When the reaction O-H* + SiHMe3 → O-SiMe3* + H2 (first ligand exchange) on α-cristobalite SiO₂(101) slab with 4.9 single Si–OH groups per square nanometer of surface (cell area 1.63 nm²) is calculated with r2SCAN+rVV10, the ΔZPE (adsorbed reactants → transition state) is -0.09 eV, the zero-point correction to ETS − E(separated reactants) is -0.07 eV, the zero-point vibrational energy (ZPVE) correction to the adsorption energy prior to reaction is 0.02 eV and the ΔE_ZPE of reaction, separated products minus separated reactants is -0.19 eV.

When the ligand transfer F* + GaCl3 → Cl* + GaFCl2, which hands Cl to a top Al atom (originally bonded to 3 O and 3 F) on fluorinated α-Al₂O₃(0001), θ(F) = 15.3 nm⁻² (1.37 nm² supercell) is calculated with RPBE//r2SCAN+rVV10 (remark: not checked against measurements), the adsorption energy before reaction (negative if bound) is 0.21 eV and the overall reaction energy for the lowest-energy surface structure found, separated reactants to separated products is 1.62 eV.